DFT results

1. 4H-SiC, vacancy on the carbon sublattice, C(k) site, total magnetization 0 μ_B (q = +2) and 1 μ_B (q = +1): HSE06 + one-dimensional multiphonon theory (remark: the carrier changes its orbital on the way; from an extrapolated curve; other routes probably dominate; such values missed their lab check badly, and real capture can be far faster) direct multiphonon capture cross-section at 300 K (electron capture at charge +2) 3.4e-18 cm², direct multiphonon capture cross-section at 150 K (electron capture at charge +2) 2.5e-18 cm², direct multiphonon capture cross-section at 450 K (electron capture at charge +2) 6.6e-18 cm², direct multiphonon capture coefficient at 300 K (electron capture at charge +2) 6.7e-11 cm³/s, activation energy of the capture cross-section near 300 K (electron capture at charge +2) 0.03 eV
2. SiOCH, modeled as methylated amorphous SiO₂ with 2.8 Si-CH₃ and 1.4 OH per nm², reaction Ru(tmm)(CO)3 → Ru(tmm)(CO)2* + CO (Ru(tmm)(CO)3 = tricarbonyl(trimethylenemethane)ruthenium) at a full inhibitor layer of butanoic acid (bound by nPrCOOH + OH* → C4H7O2* + H2O; 0.7 per nm²), 1.45 nm² periodic slab, gas held at 10 Pa: transition-state theory on r2SCAN+rVV10 (remark: not checked against measurements; one patch of a glass that a learned potential made; the slab may have a lower form; with estimated vibrations) Arrhenius activation energy of desorption of the gaseous product (250 °C) 0.16 eV, log10 of the prefactor of desorption of the gaseous product in s⁻¹ (250 °C) 14.0, log10 of the rate constant of desorption of the gaseous product in s⁻¹ (250 °C) 12.4
3. gas-phase dissociative ionization e⁻ + Ni(OH)(acac) → Ni(OH) + acac⁺ (rearranged) + 2 e⁻, acac: acetylacetonato: ωB97M-V//ωB97X-D3(BJ) (remark: not checked against measurements) thermochemical threshold energy at 0 K 12.42 eV
4. gaseous Fe(dmbd), name: (2,3-dimethylbutadiene)iron: ωB97X-D3(BJ) Hirshfeld charge on the Fe atom 0.24 e, Hirshfeld charge on the 2,3-dimethylbutadiene ligand -0.24 e, Hirshfeld spin population on the Fe atom 3.75, Hirshfeld spin population on the 2,3-dimethylbutadiene ligand 0.25
5. clean (110)-oriented RuAl surface, O atom (bonded to S) of intact adsorbed SO2, 1.00 nm⁻² coverage: r2SCAN on r2SCAN+rVV10 geometries Bader charge of O (ground state) -1.21 e, Bader charge of O (with the core hole, counting its charge) -0.77 e, adsorbate's gain of Bader electrons with the core hole (which overstates the charge transfer) 0.82
6. BHI adsorbate on Mo(110): r2SCAN+rVV10//rev-vdW-DF2 (remark: the same calculation in rev-vdW-DF2 missed its lab check; some starts fell apart, so it may be short-lived) formation energy (against BH3(g), HI(g) and H2(g)) -3.50 eV
7. melt-quenched amorphous InGaZnO₄ (quench rate 270 K/ps), O atom (bonded to 2 Ga; 3.09 Å from the defect) at an O vacancy (charge +2; the missing O was bonded to 2 In and 1 Zn; nearest metals Zn at 2.0 Å, In at 2.0 Å, In at 2.6 Å, Ga at 3.1 Å and Ga at 3.2 Å): DFT-r2SCAN (remark: such values missed their lab check; a learned potential made the glass) quadrupole coupling C_Q of ¹⁷O 4.88 MHz, field-gradient asymmetry η 0.74
8. alpha-Al₂O₃, iron substituting for aluminum, M_tot = 4 μ_B at q = +1, M_tot = 5 μ_B at q = 0, metastable state at q = +1: DFT-r2SCAN (remark: such energies were too low in their lab check) vertical emission energy if radiative (electron capture at charge +1) 4.99 eV, vertical photoionization energy (hole release from charge +1) 2.16 eV